Simulation summary

Nb1 S2 Se4 Te2 W3, 2D slab; SevenNet-l3i5 (machine-learned potential); ΔE_mix vs. isostructural 2D NbW3S4Se4 and 2D NbW3Te4Se4 7.775 meV per atom